Crystal  Space group  System  Method  Remark  Result
TaSmNaKO₅  P4/nmm, tetragonal  Ti_Ta, in the growth environment that most promotes this defect  r2SCAN with HSE06 band edges  -  E_f(q = +1, EF = E_VBM) 0.40 eV; E_f(q = 0, EF = E_VBM) 0.78 eV; E_f(q = -1, EF = E_VBM) 2.27 eV
cadmium germanium nitride  I4̄2d, tetragonal  Al_Ge, in equilibrium with the host's decomposition products  r2SCAN with HSE06 band edges  further charges may be stable  E_f(q = 0, EF = E_VBM) 2.41 eV; E_f(q = -1, EF = E_VBM) 2.81 eV
zinc tetraphosphide  P4₁2₁2, tetragonal  Ge_P, 8b site (0.07, 0.68, 0.8), under growth conditions most favorable to the defect  r2SCAN with HSE06 band edges  -  E_f(q = 0, EF = E_VBM) 1.27 eV; E_f(q = -1, EF = E_VBM) 1.28 eV
Ag2InAlSe4  I-4  Cr on In's site, in the growth that favours it most  r2SCAN+rVV10 with HSE06 band edges  -  E_f(q = +1, EF = E_VBM) 0.82 eV; E_f(q = 0, EF = E_VBM) 1.31 eV; E_f(q = -1, EF = E_VBM) 2.60 eV; E_f(q = -2, EF = E_VBM) 4.99 eV